Computed values

CaCrSi4O10 (P4/ncc), Ca and Cr on each other's sites, charge: 0
functional: r2SCAN+U
defect formation energy E_form of a closely spaced antisite pair: 1.96 eV

Y3Ni6Al2 (Im-3m), pair of Al_Ni and Ni_Al antisite defects, charge: 0
functional: r²SCAN
defect formation energy E_form of a closely spaced antisite pair: 1.10 eV

In2SeS2 (I41md), pair of S_Se and Se_S antisite defects, charge: 0
functional: r2SCAN+rVV10
defect formation energy E_form of a closely spaced antisite pair: 0.14 eV

Ba2Zn2As2O (P63/mmc), pair of As_Zn and Zn_As antisite defects, charge: 0
functional: r²SCAN
defect formation energy E_form of a closely spaced antisite pair: 3.18 eV

BaC2O4·2H2O (P21/c), pair of C_O and O_C antisite defects, charge: 0
functional: r2SCAN+rVV10
remark: ends as another defect, in which an exchanged atom lies far from the site that it was given
defect formation energy E_form of a closely spaced antisite pair: 4.79 eV

Ba2InTaO6 (barium indium tantalate) (Fm-3m), pair of In_Ta and Ta_In antisite defects, charge: 0
functional: r²SCAN
defect formation energy E_form of a closely spaced antisite pair: 1.07 eV

W5Si3-type pentavanadium trisilicide, Si–V exchange defect, charge: 0
functional: r²SCAN
defect formation energy E_form of a closely spaced antisite pair: 2.71 eV

Bi2SiO5 (Cmc21), Bi and Si on each other's sites, charge: 0
functional: r²SCAN
defect formation energy E_form of a closely spaced antisite pair: 2.32 eV